Formula  Symmetry  Functional  Atomic volume [Å³/atom]
Zn5S2Se2Te  I-4m2  AM05  22.8